DFT results

HSE06 predicts that Sr2Y4Au4ZnAgIn6 in Imm2 has a mean atomic volume of 23.9 Å³ per atom. PBEsol predicts that Zr4NbGa3 in I4/mmm, no. 139 has a mean atomic volume of 18.6 Å³ per atom. r²SCAN gives MgCdB4 in Fmmm a mean atomic volume of 10.3 Å³ per atom. DSH predicts that wolframite-type ZnWO4 (at 10 GPa) has a theoretical band gap Eg of 5.26 eV. HISS predicts that Ni3ZnAg2Cu9 in Cm, no. 8 has a density of electronic states g(E) within roughly 0.4 eV on either side of the Fermi level of 0.310 states/eV per atom. HSE06 gives Ge2W in I4/mmm, no. 139 a density of electronic states g(E) within roughly 0.2 eV on either side of the Fermi level of 0.107 states/eV per atom. PBEsol gives SrCa2Ga4O9 in R32, no. 155 (on the lattice of SrCa2In4O9) a hole effective mass (harmonic mean over directions) of 2.246 m_0. GFN1-xTB (tight binding) predicts that ordered PbSe0.75Te0.25 in Pmmm, no. 47 has an E − E(Imm2 ordering) of 2.230 meV atom⁻¹.